Calculated properties

Within RPBE//r²SCAN+rVV10, a neutral Sn atom on Si's site in biaxially strained (−3.0%) clean Si(001)-(2×1) (2.22 nm² slab cell) (remark: r2SCAN+rVV10 missed its lab check) is found to have a segregation energy from the ninth atomic layer to the sixth atomic layer (negative if favourable) of -0.03 eV.
A neutral Ge atom on Si's site in H-covered Si(001)-2×1, strained by +1.5% in its plane (2.44 nm² cell) was studied in RPBE//r²SCAN+rVV10 (remark: r2SCAN+rVV10 missed its lab check), where its segregation energy from the ninth atomic layer to the sixth atomic layer (negative if favourable) equals 0.00 eV.